* monoclinic Sb4S5 in P21, No. 4, at 2 GPa: r²SCAN+D3(BJ) lowest zone-center optical phonon frequency (negative if imaginary) 30.01 cm-1
* orthorhombic ZnSbP in I212121, No. 24: DFT (r2SCAN) lowest zone-center optical phonon frequency (negative if imaginary) 70.74 cm-1
* Sc3TiIn4 in I4/mmm: DFT (r2SCAN) lowest zone-center optical phonon frequency (negative if imaginary) 79.07 cm-1
* CsAlSe2 in C2/c: DFT-PBEsol lowest zone-center optical phonon frequency (negative if imaginary) 29.93 cm-1, mean electronic dielectric constant ε∞ 4.124, n∞ (orientational average) 2.031
* cubic Cu2TiSi in F-43m, No. 216: DFT (r2SCAN) lowest zone-center optical phonon frequency (negative if imaginary) 167.6 cm-1
* cubic InCo2Ta in Fm-3m, No. 225, fixed TaRu2In cell: hybrid DFT (HSE06) lowest zone-center optical phonon frequency (negative if imaginary) 128.8 cm-1
* tetragonal Cu4Pd in I4/m, No. 87, +2.25% uniaxial strain parallel to [001]: DFT-PBEsol lowest zone-center optical phonon frequency (negative if imaginary) 149.3 cm-1
* YCuSnS3 in P21/m: DFT (r2SCAN) lowest zone-center optical phonon frequency (negative if imaginary) 53.79 cm-1, mean electronic dielectric constant ε∞ 8.113, n∞ (orientational average) 2.848